Simulation summary

CuAl₂₄B₇N₃₂ in #1 was studied in r2SCAN (remark: the magnetic order is undecided), where its net spin moment equals 0.03 μB/atom.
Experimentally, BiCrO3 (C2/c) has a saturation moment per atom of 0.01 μB (in a saturating field, approximate weak net moment of antiferromagnet, below 120 K). Within r²SCAN+rVV10, orthorhombic BiCrO₃ is found to have a net spin moment of 0.00 μB/atom.